DFT results

Crystal  Space group  Theory  Result
Ba4Br2PbTe  P2/m, monoclinic  r2SCAN+rVV10  main component Vzz of the EFG tensor at Pb -8.50 ×10²¹ V/m²; Pb-site field-gradient asymmetry parameter 0.63; main component Vzz of the EFG tensor at Te 5.63 ×10²¹ V/m²; Te-site field-gradient asymmetry parameter 0.81
C16H12N6O6  P21/c, monoclinic  r2SCAN+rVV10  nearest-neighbour bond length d(H–O) 0.98 Å; nearest-neighbour bond length d(C–H) 1.08 Å; nearest-neighbour bond length d(H–N) 1.09 Å; nearest-neighbour bond length d(C–N) 1.16 Å; nearest-neighbour bond length d(C–O) 1.23 Å; C–C nearest-neighbor distance 1.38 Å
molybdenum manganese boride (MoMn2B4)  Immm, orthorhombic  DFT-r2SCAN  L* value 78; CIE 1976 a* coordinate 0.00; yellowness (b*) 2; C* value in CIELAB color space 2
cesium silver fluoride (Cs3AgF7)  P4/mbm, tetragonal  DFT-r2SCAN  5p orbital population per Cs atom (occupied states) 5.9; occupied Cs 5p band centre relative to EF -5.65 eV; 4d orbital population per Ag atom (occupied states) 8.6; occupied Ag 4d band centre relative to EF -5.49 eV; 2p orbital population per F atom (occupied states) 5.6; occupied F 2p band centre relative to EF -2.71 eV
Sr2Pd5In4 intermetallic  Fmmm, orthorhombic  DFT-r2SCAN  K0 77 GPa
CrPd5Au6 intermetallic  Immm, orthorhombic  DFT-r2SCAN  N(EF) with SOC 0.48 per eV per atom
barium platinum gold antimonide (BaPtAuSb2)  P21/m, monoclinic  r2SCAN+rVV10  main component Vzz of the EFG tensor at Ba 1.56 ×10²¹ V/m²; Ba-site field-gradient asymmetry parameter 0.24; magnitude of the Ba quadrupole coupling constant 8.91 MHz; position of the highest-frequency peak in the barium NQR spectrum 4.50 MHz
La3Mg9Ag2 intermetallic  Immm, orthorhombic  DFT-r2SCAN  average Bader volume of La 29.9 Å³; average Bader volume of Mg 20.4 Å³; average Bader volume of Ag 42.6 Å³
iron chromium titanium oxide (FeCr2TiO6)  P1, triclinic  r2SCAN+U  E_f -2.46 eV atom⁻¹
Ta2Cr3Cu intermetallic  P63/mmc, hexagonal  DFT-r2SCAN  K0 193 GPa
BaSr2Ga2Ge2  Immm  DFT-r2SCAN  main component Vzz of the EFG tensor at Ge 5.32 ×10²¹ V/m²; Ge-site field-gradient asymmetry parameter 0.84; magnitude of the Ge quadrupole coupling constant 25.2 MHz; position of the highest-frequency peak in the germanium NQR spectrum 3.95 MHz
YCuPb  P63mc  DFT-r2SCAN  volume-normalized absorption cross section of a small nanosphere in water (400–700 nm) 13 μm²/μm³; volume-normalized absorption cross section of a small nanosphere in water (700–1350 nm) 2.5 μm²/μm³
yttrium manganese nickel germanide (Y2MnNi4Ge3)  P-4m2, tetragonal  DFT-r2SCAN  yttrium 4d density of states at the Fermi energy per eV per yttrium atom 0.78; manganese 3d density of states at the Fermi energy per eV per manganese atom 0.41; nickel 3d density of states at the Fermi energy per eV per nickel atom 0.56; germanium 4s density of states at the Fermi energy per eV per germanium atom 0.027; germanium 4p density of states at the Fermi energy per eV per germanium atom 0.38
TaS4I  C2/c  r2SCAN+rVV10  mean atoms-in-molecules (AIM) charge on Ta 1.94 e; mean atoms-in-molecules (AIM) charge on S -0.45 e; mean atoms-in-molecules (AIM) charge on I -0.13 e
indium gallium nitride (In3GaN4)  Cm, monoclinic  DFT-r2SCAN  elastic stiffness constant C46 -3.3 GPa
barium copper silicide (BaCu5Si2)  Immm, orthorhombic  DFT-r2SCAN  volume-normalized absorption cross section of a small nanosphere in water (400–700 nm) 20 μm²/μm³; volume-normalized absorption cross section of a small nanosphere in water (700–1350 nm) 7.3 μm²/μm³
Au6ZnIn  Fmmm  DFT-r2SCAN  N(EF) with SOC 0.34 per eV per atom
INa2NiO6  C2/m, monoclinic  DFT-r2SCAN  (ρλ)_max (worst transport axis) 32.0 ×10⁻¹⁶ Ω m²; transport spin polarization -100 %
GeNTe  C2/m  r2SCAN+rVV10  electron effective mass parallel to the layers 0.082 mₑ; n-type DOS effective mass 1.4 mₑ; effective density of states at the conduction band edge at 300 K 4e+19 per cm³; CB1–CB2 separation 0.00 eV; effective mass (holes) 0.068 mₑ; in-plane mh* 0.045 mₑ
manganese niobium vanadium oxide (Mn2NbV3O12)  C2/m, monoclinic  r2SCAN+U  cell volume per atom 11.7 Å^3/atom
CPS2Sc4  P2/m, monoclinic  DFT-r2SCAN  3d orbital population per Sc atom (occupied states) 1.8; occupied Sc 3d band centre relative to EF -3.48 eV; 2p orbital population per C atom (occupied states) 3.5; occupied C 2p band centre relative to EF -2.34 eV; 3p orbital population per P atom (occupied states) 4.0; occupied P 3p band centre relative to EF -3.41 eV
CmB3O6  C2/c, monoclinic  DFT-r2SCAN  magnitude of the Cm spin magnetic moment with spin-orbit coupling 6.28 μ_B
lithium barium mercury fluoride (LiBaHgF6)  P312, trigonal  DFT-r2SCAN  plasma frequency 0.55 eV; RMS Fermi velocity 0.46 ×10⁵ m/s; product of electrical resistivity ρ and carrier mean free path λ 86.4 ×10⁻¹⁶ Ω m²; lowest free-carrier plasma energy 0.36 eV; plasma frequency along the direction where it is highest 0.63 eV; resistivity × MFP along the best axis 69.7 ×10⁻¹⁶ Ω m²
silver cobalt fluoride (AgCo2F12)  P-1, triclinic  r2SCAN+U+rVV10  opposite-spin valence band edge below the VBM 0.06 eV; opposite-spin conduction band edge above the CBM 0.17 eV